Calculated properties

We ran ωB97X-D3(BJ) on gaseous W(PF3)3⁻ (doublet, anion of: tris(trifluorophosphine)tungsten) and found that its W Hirshfeld charge is -0.27 e, its Hirshfeld charge on each trifluorophosphine ligand is -0.24 e, its Hirshfeld spin population on the W atom is 0.92 and its Hirshfeld spin population on each trifluorophosphine ligand is 0.03.
We ran r2SCAN-D4//ωB97X-D3(BJ) on gaseous InMe(iPr) (name: isopropyl(methyl)indium) (remark: not checked against measurements) and found that its vertical IP is 6.62 eV, its adiabatic ionization energy (AIE) is 5.76 eV, its EA (vertical) is 0.80 eV, its adiabatic electron affinity Eea is 1.20 eV and its vertical detachment energy of the anion is 1.36 eV.
We ran rev-vdW-DF2 on r2SCAN+rVV10 geometries on one Sr atom on free-standing monolayer 1H-WS2 with two S vacancies, one in each face and as close as they can be (remark: the same calculation in r2SCAN+rVV10 missed its lab check) and found that its binding strength at the deepest site, measured from the isolated atom (positive if bound) is 3.04 eV, its transition-state energy for penetration relative to the free atom is 5.30 eV, its energy at the most stable site relative to an adatom on the pristine sheet is -2.18 eV and its ETS for penetration vs. adatom on the pristine sheet is 6.15 eV.
We ran r2SCAN on the 4H polytype of SiC (P6₃mc) with gallium substituted for 2.78% of its silicon atoms (1.3×10²¹ dopants per cm³) (neutral dopant in a periodic supercell, hexagonal site with 4 C neighbors, undoped r2SCAN lattice parameters, 3m site symmetry, without SOC) (remark: not checked against measurements) and found that its theoretical EC − EV of the undoped host is 2.605 eV.
When a-HfO₂/a-InGa₃Zn₂O₈ interface with a nearby oxygen vacancy (1.0 Å into the amorphous HfO2 from interface 1, total charge 0, reaction: the O vacancy + H2 → 2 H on its cations) is calculated with r2SCAN (remark: one path at one site in one model; the H2 is bound to the site; not checked against measurements), the transition-state energy relative to the isolated neutral site and gas-phase H₂ is 0.06 eV and the final-state energy, EFS, with the bare neutral site and H₂ in the gas phase as the energy zero is -1.50 eV.
When CF₃COF → CF₃ + FCO (gas phase) (parent molecule: trifluoroacetyl fluoride) is calculated with B2GP-PLYP-D3(BJ)//ωB97X-D3(BJ) (remark: not checked against measurements), the BDE at 0 K is 3.71 eV.
When cation-deficient wurtzite Al₀.₇₅Sc₀.₂₅N with 4.17% of cation sites vacant to compensate Ti on 12.5% of cation sites (zero stress, one Al₂₈Sc₁₂Ti₆N₄₈ special quasirandom structure (SQS)) is calculated with LDA, the open-circuit LA velocity along c, vL^D is 7.81 km/s.
When the reaction O-[C3H9Si]* + HfCpCl3 → O-Hf(C5H5)Cl2* + [C3H9Si]Cl (HfCpCl3 = trichloro(cyclopentadienyl)hafnium) at a full inhibitor layer of (dimethylamino)trimethylsilane (bound by SiMe3(NMe2) + H* → SiC3H9* + C2H7N; 2.5 per nm²) on amorphous HfO₂ with 6.7×10¹⁴ OH/cm² (slab cell with a surface area of 1.19 nm²) is calculated with r2SCAN+rVV10 (remark: not checked against measurements; one patch of a glass that a learned potential made), the E(separated products) − E(separated reactants) is 0.38 eV.
When the electron-induced loss of a singly charged chlorine cation from gas-phase POCl leaving neutral PO and 2 free electrons is calculated with ωB97M-V//ωB97X-D3(BJ) (remark: not checked against measurements), the thermochemical threshold at 0 K is 16.81 eV.
We ran HSE06 on r2SCAN geometries on Si-substituted InP (F-43m, 3.12% Si occupancy on the In site, 6.1×10²⁰ cm⁻³) (ordered neutral dopants, r2SCAN+rVV10 lattice parameters of the pristine host, spin-orbit coupling neglected) (remark: this method missed its lab check) and found that its optical band gap widening of the undoped host with the same number of electrons in the rigid-band model is 1.084 eV, its rigid-band electron optical effective mass of the undoped host at equal carrier density is 0.268 m_0 and its bare plasma energy for the same number of electrons in the rigid bands of the undoped host is 1.78 eV.
We ran LAK on r2SCAN geometries on a Ga atom (neighbours O at 1.85, 1.90 and 1.93 Å; H at 1.76 Å; nearest metal Ga at 2.89 Å; 1.75 Å from the defect) at an O vacancy holding one H (charge 0; as H on metal; the missing O was bonded to 3 Ga; nearest metals Ga at 1.7 Å, Ga at 1.8 Å, Ga at 2.1 Å, Ga at 3.4 Å and Ga at 3.4 Å) in amorphous Ga₂O₃ (remark: not checked against measurements; a learned potential made the glass; the isotropic part lacks core polarization; this form is never the stable one in HSE06) and found that its a_iso for ⁶⁹Ga is 437 MHz, its gallium-69 principal hyperfine value of least magnitude is 409 MHz, its ⁶⁹Ga hyperfine principal value (intermediate in magnitude) is 412 MHz and its gallium-69 principal hyperfine parameter A of largest magnitude is 491 MHz.
We ran r2SCAN+rVV10 on Ge-doped m-Hf₀.₅Zr₀.₅O₂ (P21/c), 6.25 cat% Ge (-1% biaxial strain relative to the polar phase's (001) plane, lowest-energy orientation for this phase, one Hf₁₅Zr₁₅Ge₂O₆₄ SQS cell) and found that its average Z*_Born(Ge) is 4.45 e, its average Z*_Born(Hf) is 5.16 e, its average Z*_Born(Zr) is 5.26 e and its average Z*_Born(O) is -2.58 e.
We ran r2SCAN on an O atom (neighbours Ga at 1.81 Å (which has 3 O), Zn at 1.98 Å (4 O), In at 2.12 Å (5 O); 2.85 Å from the defect) at an O vacancy (charge +1; the missing O was bonded to 1 In, 1 Ga and 2 Zn; nearest metals Ga at 1.9 Å, In at 2.2 Å, Zn at 2.4 Å, Zn at 2.6 Å and Ga at 3.4 Å) in melt-quenched amorphous InGaZnO₄ (quench rate 270 K/ps) (remark: a learned potential made the glass; this form is never the stable one in HSE06) and found that its s-orbital spin population in the atom's PAW sphere is 0.005 electrons and its p component of the local spin magnetization in the PAW sphere is 0.051 electrons.
When (111) cleavage through a layer of substitutional Mn on Al sites in Al (space group Fm-3m) (3.63 Mn atoms/nm² (1 per 4 primitive surface cells), charge-neutral supercell, cleaved between atomic layers 2.30 Å apart, Mn on the relaxed cleavage surface) is calculated with r2SCAN, the E_vac − EF (of the face with Mn) is 4.1 eV.
When gas-phase bond cleavage in CrOCl⁻ yielding CrO + Cl⁻ is calculated with ωB97M-V//ωB97X-D3(BJ) (remark: not checked against measurements), the 0 K dissociation energy is 2.71 eV.
We ran PBE0-D3(BJ)//ωB97X-D3(BJ) on electron ionization of gaseous BF₂(OH) with neutral loss of BF₂ to leave OH⁺ and 2 free electrons (remark: not checked against measurements) and found that its thermochemical threshold at 0 K is 19.22 eV.
We ran optB88-vdW//rev-vdW-DF2 on *SiBr₂CH₃ → *CH₃ + *SiBr₂ on the Si-terminated (112) facet of tetragonal-phase MoSi₂ (remark: not checked against measurements) and found that its energy of reaction with all species adsorbed separately is -0.11 eV.
When the gas-phase dissociation SnH2(OMe2)⁻ (in loosely held pieces) → SnH2⁻ + Me2O is calculated with ωB97M-V//ωB97X-D3(BJ) (remark: not checked against measurements), the 0 K dissociation energy is 0.22 eV.
When an O atom (bonded to 3 In and 1 Ga; 3.32 Å from the defect) at an O vacancy (charge +2; the missing O was bonded to 1 In and 2 Ga; nearest metals Ga at 2.0 Å, In at 2.1 Å, Ga at 2.3 Å, Zn at 2.7 Å and In at 3.4 Å) in a-In–Ga–Zn–O with cation ratio In:Ga:Zn = 3:1:1 is calculated with HSE06 on r2SCAN geometries (remark: such values missed their lab check; a learned potential made the glass), the C_Q (e²qQ/h) of ¹⁷O is 4.16 MHz.
We ran r2SCAN with HSE06 band edges on Au_Ge in GeSi₃ (space group P-4m2) (atomically ordered alloy) (remark: such peaks were too low in GaN; this method missed its lab check on levels) and found that its luminescence peak if a centre of charge +1 captures an electron radiatively is 0.49 eV.
We ran RPBE//rev-vdW-DF2 on a layer of adsorbed NO on Si-terminated ZrSi₂(021) (lattice parameters c < a < b) (lateral cell area: 0.92 nm²) (remark: not checked against measurements; lies above a mixture of thinner and denser layers in rev-vdW-DF2) and found that its coverage-averaged adsorption energy at 3.3/nm², per adsorbate, negative when stable is -1.58 eV.
We ran DD-PBE0 on HSE06 geometries on Zn_Si in alpha-quartz SiO₂ (charge -1, spin 1/2, about C2 symmetry, nucleus: Si with 4 O at 1.59 to 1.63 Å, 1.59 Å from the atom with the most spin, mean of 2 alike) and found that its Voronoi spin population of the atom is -0.001 electrons.
We ran r2SCAN+rVV10 on brookite TiO2 with 2 Ga for Ti and 1 O vacancy in 16 formula units (lowest arrangement found, stress-free) (remark: this method missed its lab check; these methods wrongly put other TiO2 phases below rutile; the brookite cell's phonons weren't tested) and found that its total energy with respect to the rutile phase is -4.7 meV per formula unit.
When a rock-salt MgO supercell with 2 of its 16 Mg atoms replaced by Ba (one quasi-random cell, stress-free, space group Fmm2, pseudocubic axes a ≤ b ≤ c) is calculated with PBEsol on r2SCAN+rVV10 geometries (remark: this method missed its lab check; the rock-salt cell is partly reconstructed), the high-frequency dielectric constant along a is 3.53, the b-axis optical permittivity is 3.62 and the optical dielectric constant along the c axis is 3.62.
When Auᵢ in rutile SnO₂ (space group P4₂/mnm) is calculated with DD-RSH-CAM (remark: a lower state may be missing; spin-orbit coupling matters here, and is left out; less sure for a partly filled d or f shell; the host's gap may be too wide; this method missed its lab check), the (+2/+3) defect level above the top of the valence band is 2.23 eV, the (+2/+3) defect level below the bottom of the conduction band is 1.91 eV, the (+1/+2) defect level above the top of the valence band is 2.51 eV and the (+1/+2) defect level below the bottom of the conduction band is 1.63 eV.
When RuO4 adsorbed on a full inhibitor layer of benzotriazole (bound by benzotriazole → C6H4N3* + ½ H2; 5.0 per nm²) on bare TiN(100) slab (slab cell with a surface area of 1.78 nm²) is calculated with r2SCAN+rVV10 (remark: not checked against measurements; it binds more strongly between the inhibitors; the adsorbed precursor is ionized, so this holds only at about one per cell), the molecular ΔE_ads (negative for binding) is -0.79 eV.
When the aqueous equilibrium [Pb(NH3)4(H2O)]²⁺ + NH3 ⇌ [Pb(NH3)5]²⁺ + H2O is calculated with r2SCAN-D4/SMD//B3LYP-D4 with 12 explicit outer waters (remark: the same calculation in ωB97M-V/SMD missed its lab check; the method's mean absolute error on like measurements is 1.9 log units), the decadic logarithm of the complexation constant at 25 °C is 1.3.
We ran r2SCAN+rVV10 on wurtzite GaN with Mg on 25% of the cation sites and W on 8.33% of the cation sites (stress-free, one quasi-random Ga32Mg12W4N48 cell, single domain) (remark: not checked against measurements) and found that its elastic stiffness coefficient c11 (Voigt notation) is 275 GPa, its elastic stiffness coefficient c12 (Voigt notation) is 114 GPa, its elastic stiffness coefficient c13 (Voigt notation) is 93 GPa, its elastic stiffness coefficient c33 (Voigt notation) is 275 GPa and its elastic stiffness coefficient c44 (Voigt notation) is 75 GPa.
We ran LAK on r2SCAN geometries on an In atom (neighbours O at 2.10, 2.12, 2.15, 2.30 and 2.44 Å; nearest metal Ga at 3.16 Å; 4.57 Å from the defect) at an O vacancy (charge +1; the missing O was bonded to 1 In, 1 Ga and 1 Zn; nearest metals Ga at 1.7 Å, In at 1.9 Å, Zn at 2.0 Å, Ga at 3.2 Å and Zn at 3.5 Å) in amorphous In-Ga-Zn oxide (In:Ga:Zn = 2:1:1) (remark: not checked against measurements; a learned potential made the glass; the isotropic part lacks core polarization; this form is never the stable one in HSE06) and found that its isotropic part of the ¹¹⁵In hyperfine tensor is 130 MHz, its ¹¹⁵In A-tensor principal value (smallest by absolute value) is 123 MHz, its ¹¹⁵In hyperfine coupling tensor principal component (intermediate in magnitude) is 124 MHz and its principal value of A(¹¹⁵In) with the largest magnitude is 143 MHz.
When acid attack by aqueous H₃O⁺ on the silicon nitride model cluster Si(NH₂)₂F-NHSiH₃ with hydrolysis of its Si–N bond (1 M etchant, 4 more waters treated explicitly, associative channel) is calculated with ωB97M-V/C-PCM//B3LYP-D4 (remark: this method missed its lab check), the ΔG(separated reactants → reactant complex) at 25 °C is -10.7 kJ/mol, the Gibbs free energy change at 25 °C from the separated reactants to transition state 1 (Si-O bond-forming step) is 13.1 kJ/mol, the G(first intermediate, adduct) − G(separated reactants) at 25 °C is -17.4 kJ/mol, the TS3 free energy referenced to the free reactants (H transfer, 25 °C) is -20.0 kJ/mol, the Gibbs free energy of the third intermediate (adduct) relative to the separated reactants at 25 °C is -50.5 kJ/mol and the ΔG(TS4) vs. separated reactants (Si–N cleavage, 25 °C) is -23.5 kJ/mol.
We ran transition-state theory on ωB97M-V//r2SCAN+rVV10 on the ligand transfer O* + SiF4 → O-SiF3* + F*, which hands F to a top Al atom (originally bonded to 3 O) on clean (0001) facet of α-Al₂O₃ (A = 1.37 nm² per surface cell) (remark: not checked against measurements; the saddle may be that of another motion) and found that its log10 k (k in s⁻¹) at 150 °C, starting from the adsorbed state is 7.9, its log10 k (k in s⁻¹) at 250 °C, starting from the adsorbed state is 8.9 and its log10 k (k in s⁻¹) at 350 °C, starting from the adsorbed state is 9.5.
We ran rev-vdW-DF2 on Ru(10-15) slab with an Al(CH₃) adsorbate layer (lateral cell area: 1.35 nm²) (remark: a forced packing, past saturation) and found that its Φ(θ = 12.6 nm⁻²) is 4.41 eV.